Calculated properties

Formula  System  Theory  Remark  ¹⁷O quadrupolar coupling constant C_Q [MHz]
amorphous InGaZnO4  O atom (bonded to 2 In and 1 Zn; 3.93 Å from the defect) at an O vacancy (charge +2; the missing O was bonded to 3 In; nearest metals In at 2.1 Å, In at 2.2 Å, In at 2.2 Å, Zn at 3.0 Å and In at 3.2 Å)  HSE06 on r2SCAN geometries  such values missed their lab check; a learned potential made the glass  2.99